Simulation summary

PBEsol ΔSCF on r2SCAN+rVV10 geometries predicts that a surface Rh atom (bonded to 9 Rh, and to 2 C of the adsorbate; 0.2 Å above the adsorbate-free surface's top heavy atom) beside intact adsorbed dicobalt hexacarbonyl tert-butylacetylene on clean Rh(111) (surface coverage 1.01 nm⁻²) (remark: its lab check passed, but had no case like this; partly dissociated, with a bond stretched by over 18%; at best metastable, as a reacted form is lower) has a core-level Rh 3d5/2 binding-energy shift (relative to the substrate's own line) of -0.12 eV.